4H-carborundum (P63mc), substitutional Pd impurity at the C site, 4H polytype, C(h) site, q = +2, no phonon-carrier scattering, directionally averaged
functional: r2SCAN + T-matrix and Boltzmann transport
remark: this method missed its lab check on dopants that give free carriers; the defect's scattering is probably a little low
κ_lat(300 K) at a defect concentration of 1×10¹⁷ cm⁻³: 424 W/(m K)
kL (300 K, defect conc. 1e18 cm⁻³): 402 W/(m K)
κL at 300 K with 1 × 10¹⁹ defects/cm³: 329 W/(m K)
lattice thermal conductivity (LTC) with 1 × 10^20 defects/cm^3 at T = 300 K: 156 W/(m K)